GeSc2Te4, 2D form / HSE06 (remark: doubtful) / WF 5.05 eV
Mo3Nb2VS12, 2D form, +1.5% biaxial strain in its plane / PBE / WF 6.06 eV